Calculated properties

magnesium telluride (MgTe$_{2}$) (space group Pnnm), (010) facet, thickness t = 10.6 Å
functional: LDA
ionization potential (IP): 4.89 eV

Ta2NiAl3 (space group P63/mmc), (10-10) surface, 4.4 Å film
functional: PET-OMat-S (machine-learned potential)
surface energy per unit area: 2.01 J/m²

Sr3CaAl8 (space group R3m), Ba substituting for Sr (next to 12 Al, 3 Ca and 1 Sr), 1 in 12
functional: vdW-DF-cx
density of states within about 0.4 eV of the Fermi energy: 0.550 states/eV per atom

MgHfO3 (space group R-3), neutral Hf vacancy, 40-atom cell
functional: r2SCAN
mean outward relaxation of the nearest neighbours around the defect: 0.239 angstrom
largest displacement magnitude among host-lattice atoms: 0.299 angstrom